Simulation summary

CaMgSn₂O₆ (R3, No. 146) was studied in DFT-r2SCAN, where its static εr equals 10.3.

CaSe (P6₃/mmc, No. 194) was studied in DFT-PBEsol, where its static εr equals 8.0. When CaSe (Fm-3m) is measured, the static permittivity is 7.8.

CsVOCl₄ (C2, No. 5) was studied in DFT-r2SCAN, where its static εr equals 5.8.

Within r²SCAN+D3(BJ), RbNaMgO₂ (C2/c, No. 15) (+3% biaxial strain in the (001) plane) is found to have a static εr of 11.9.

RbAuO₂ (C2/m, No. 12) was studied in DFT-PBEsol, where its static εr equals 7.6.

Within DFT-PBEsol, RbLiCdTe₂ (I4̄m2, No. 119) is found to have a static εr of 11.7.

Cs₂SrZn₂S₄ (C2/m, No. 12) was studied in DFT-PBEsol, where its static εr equals 10.0.

AgGaBr₂I₂ (P1, No. 1) was studied in DFT-r2SCAN, where its static εr equals 5.5.

Within DFT-r2SCAN, NaCuC₂ (P4/mmm, No. 123) (-0.5% uniaxial strain along [100]) (remark: doubtful) is found to have a static εr of 6.5.

Within DFT-r2SCAN, RaMgPH (P3m1, No. 156) (+1% biaxial strain in the (0001) plane, other dimensions held) is found to have a static εr of 14.7.

CsInW₂O₈ (P3̄m1, No. 164) (-1% biaxial strain in the (10-10) plane) was studied in DFT-PBEsol, where its static εr equals 6.0.

SrPdO₃ (C2/m, No. 12) (+1% biaxial strain in the (010) plane) was studied in DFT-r2SCAN, where its static εr equals 17.2.

Within DFT-PBEsol, GaAl₅P₅As (Cm, No. 8) is found to have a static εr of 11.1.

Within DFT-r2SCAN, Zn4SeS2Te (I-4) (-2% biaxial strain in the (100) plane) is found to have a static εr of 9.4.

CsAcTeSe (R3m, No. 160) was studied in DFT-PBEsol, where its static εr equals 12.1.

Ag4Ta2AsPO12 (P1) was studied in DFT-r2SCAN, where its static εr equals 13.1.